Computed values

Q: What does GGA-PBEsol give for an ordered alloy with In substituting for 1 of 16 Cu atoms in copper in Fm-3m (neutral Cu15In cell of symmetry Im-3m, in tension along [110], other stresses relaxed) (remark: not checked against measurements; earlier instabilities weren't tested)?
A: The ideal tensile strength σ_ideal at the first Cauchy stress maximum is 4.39 GPa, the critical engineering strain εc at peak tensile stress is 6.2 % and the relative change in ideal tensile strength (ITS) compared with the undoped material is -22.6 %.

Task: estimate the RPBE result for cubic scandium trialuminide in Pm-3m (L12 structure, under a constant hydrostatic pressure of 8 GPa, in tension along [111], other stresses relaxed, stress and strain counted from the hydrostatic state) (remark: not checked against measurements).
Answer: ideal tensile strength σ_ideal at the first Cauchy stress maximum 22.4 GPa and critical engineering strain εc at peak tensile stress 32.5 %

Task: estimate the r²SCAN result for an ordered alloy with Cr substituting for 1 of 16 Mo atoms in molybdenum in Im-3m (neutral Mo15Cr cell of symmetry Pm-3m, in tension along [100], other stresses relaxed) (remark: not checked against measurements; run without spin, though a magnetic state lies lower at the highest stress; earlier instabilities weren't tested).
Answer: ideal tensile strength σ_ideal at the first Cauchy stress maximum 30.4 GPa, critical engineering strain εc at peak tensile stress 12.5 % and relative change in ideal tensile strength (ITS) compared with the undoped material -3.5 %

Task: estimate the GGA-PBEsol result for hexagonal indium monophosphide in P6_3mc (wurtzite structure, in tension along [0001], other stresses relaxed) (remark: the same calculation in r2SCAN missed its lab check).
Answer: ideal tensile strength σ_ideal at the first Cauchy stress maximum 12.6 GPa

Q: What does RPBE give for a perfect crystal of CsCl-type RuAl (pulled normal to (111) at 0 K with the lateral lattice held and no shear, in its smallest cell, which allows no slip) (remark: not checked against measurements)?
A: The highest normal stress reached in ideal tensile deformation is 28.2 GPa.

Q: What does r2SCAN+rVV10 give for trigonal hafnium(IV) sulfide in P-3m1 (1T polytype, in tension along [2-1-10], other stresses relaxed) (remark: this method missed its lab check; in r2SCAN+rVV10 an instability sets in before the peak)?
A: The ideal tensile strength σ_ideal at the first Cauchy stress maximum is 20.4 GPa and the ideal strength to Young's modulus ratio is 0.140.

Task: estimate the r²SCAN result for an ordered alloy with S substituting for 1 of 16 Ge atoms in germanium in Fd-3m (neutral Ge15S cell of symmetry R3m, in tension along [111], other stresses relaxed) (remark: not checked against measurements; earlier instabilities weren't tested).
Answer: ideal tensile strength σ_ideal at the first Cauchy stress maximum 10.4 GPa, critical engineering strain εc at peak tensile stress 17.5 % and relative change in ideal tensile strength (ITS) compared with the undoped material -28.7 %

Q: What does r²SCAN give for an ordered alloy with Mo substituting for 1 of 16 Ru atoms in elemental ruthenium in P6_3/mmc (neutral Ru15Mo cell of symmetry P-6m2, in tension along [0001], other stresses relaxed) (remark: not checked against measurements; earlier instabilities weren't tested; the pure host has one before its peak)?
A: The ideal tensile strength σ_ideal at the first Cauchy stress maximum is 44.3 GPa, the critical engineering strain εc at peak tensile stress is 11 % and the relative change in ideal tensile strength (ITS) compared with the undoped material is -2.6 %.

Q: What does HSE06 on r2SCAN geometries give for cubic cadmium(II) sulfide in F-43m (in tension along [110], other stresses relaxed) (remark: the same calculation in r2SCAN missed its lab check)?
A: The estimated ideal tensile strength σ_ideal at the r2SCAN peak-stress strain is 6.90 GPa.

Task: estimate the r²SCAN result for hexagonal zirconium boride in P6/mmm (AlB2-type structure, in tension along [2-1-10], other stresses relaxed) (remark: this method missed its lab check; in r2SCAN an instability sets in before the peak).
Answer: ideal tensile strength σ_ideal at the first Cauchy stress maximum 59.7 GPa and ideal strength to Young's modulus ratio 0.110

Q: What does RPBE give for tetragonal iridium(IV) oxide in P4_2/mnm (rutile-type structure, in tension along [110], other stresses relaxed) (remark: the same calculation in r2SCAN missed its lab check; in r2SCAN an instability sets in before the peak)?
A: The ideal tensile strength σ_ideal at the first Cauchy stress maximum is 28.3 GPa.

Q: What does optB88-vdW give for trigonal stannic sulfide in P-3m1 (1T polytype, in tension along [0001], other stresses relaxed) (remark: the same calculation in r2SCAN+rVV10 missed its lab check)?
A: The ideal tensile strength σ_ideal at the first Cauchy stress maximum is 1.46 GPa.